hexagonal Cu4 Ge2 Zr3 (space group P-62m); PBE; formation energy from the elements -0.50 eV per atom
orthorhombic B6 Cr2 Eu1 (space group Immm); PBE; formation energy from the elements -0.52 eV per atom
Ba2Mn4GeP3 (space group P4/mmm); r²SCAN; formation energy from the elements -0.89 eV per atom
tetragonal ordered Ga$_{0.25}$Al$_{0.75}$N (space group I-42m); r²SCAN; formation energy from the elements -1.37 eV per atom
MgPdO2(OH)2 (space group Pm); HSE06+D3; formation energy from the elements -1.25 eV per atom
orthorhombic F13 K3 Mg2 Ti2 (space group Amm2); r2SCAN+U; formation energy from the elements -3.56 eV per atom
rhombohedral lead(II) zirconate (space group R3c); r²SCAN; formation energy from the elements -2.71 eV per atom
Na2CrMoO4 (space group P2/m); r2SCAN+U; formation energy from the elements -2.12 eV per atom